DFT results

Formula & Case & Method & Remark & Result \\
\hline
OH-terminated m-HfO$_{2}$(001) (7.6 bridging OH nm⁻²) & As atom (bonded to 3 H, and to Hf of the surface) of intact adsorbed AsH3, coverage 0.95 × 10¹⁴ cm⁻² & PBEsol ΔSCF on r2SCAN+rVV10 geometries & not checked against measurements & ΔBE(As 3d5/2) vs. gas-phase AsH$_{3}$ (reference As bonded to 3 H) -0.88 eV \\
clean InAs(110) surface & surface As atom (bonded to H and 3 In; 0.4 Å below the adsorbate-free surface's top heavy atom) beside the adsorbed product of the step NH3 → NH2* + H* (NH3 dissociates at a bond to H), coverage 0.64 × 10¹⁴ cm⁻² & r2SCAN ΔSCF on r2SCAN+rVV10 geometries & its lab check passed, but had no case like this; the product may have lower forms & E$_{B}$(As 3d5/2) − E$_{B}$(substrate As 3d5/2) 0.59 eV; initial-state component of the As 3d5/2 binding energy shift with respect to the substrate line 0.16 eV; core-hole screening contribution to the As 3d5/2 BE shift relative to the substrate signal 0.43 eV \\